Computed values

When zinc aluminate spinel (space group Fd-3m) is calculated with r2SCAN, the lowest optical phonon at the zone centre (negative if imaginary) is 193.5 cm⁻¹. When AlPS3Se (space group P1) ((001) plane strained biaxially by +0.8%) is calculated with PBEsol, the lowest optical phonon at the zone centre (negative if imaginary) is 75.69 cm⁻¹, the mean electronic relative permittivity is 5.825 and the long-wavelength refractive index (mean over directions) is 2.414. When K2NiF4-type Ca2SiO4 (space group I4/mmm) is calculated with r2SCAN, the lowest optical phonon at the zone centre (negative if imaginary) is 205.8 cm⁻¹, the mean lattice thermal conductivity at 300 K is 16.99 W/(m K), the lattice thermal conductivity across the c axis at 300 K is 18.62 W/(m K), the lattice thermal conductivity along the c axis at 300 K is 13.73 W/(m K) and the mean lattice thermal conductivity at 300 K with a single isotope of each element is 17.23 W/(m K). When H4GeNCl3 (space group R3) (under 0.5 GPa) is calculated with rVV10 (remark: doubtful: it relaxed to a cell whose proportions differ from the given one's by over 8%), the lowest optical phonon at the zone centre (negative if imaginary) is 66.43 cm⁻¹.